Simulation summary

When a Ni adatom on Nb(100) is calculated with r2SCAN+rVV10 (remark: this method missed its lab check on barriers), the adatom–substrate atom exchange barrier is 1.182 eV. We ran DFT-PBEsol on a Co adatom on Ti(0001) (remark: the same calculation in r2SCAN+rVV10 missed its lab check on barriers; the adatom is metastable, as it's lower once it enters or rearranges the surface; the program warned about an electronic state; functionals disagree on its spin) and found that its adatom–substrate atom exchange barrier is 0.989 eV.